Calculations on TlAuF₂ (I4/mcm) with r2SCAN yield a calculated smallest direct gap of 1.09 eV. With PBE0, we obtain for Lu4V3ReO14 (R-3m) a total magnetic moment per atom of 0.27 μB/atom. With r²SCAN+U, we obtain for β-FeMoO₄ a largest site-resolved magnetic moment of 3.46 μ_B, a μ_0M_s of 0.00 T and a min(E_non-FM) − EFM of -1 meV per magnetic atom. Calculations on FeScO3 (R3m) with r²SCAN+U yield a volume per atom of 11.3 Å^3/atom. Experiment gives Mg2V2O7 (triclinic, P-1) a formation enthalpy of -2835.9 kJ/mol (298 K). Calculations on Mg₂V₂O₇ (P3̄1m) with r2SCAN yield an enthalpy of formation of -2.77 eV per atom. Calculations on LaIrSe₂S (Pnma) with HSE06 yield a calculated bandgap energy of 1.11 eV. Calculations on KBa2CuO2Cl3 (P4/mmm) with r2SCAN yield an enthalpy of formation of -2.28 eV per atom. Calculations on LiVO₂(SO₄) (Pna2₁) with r²SCAN+U yield a calculated bandgap energy of 3.34 eV.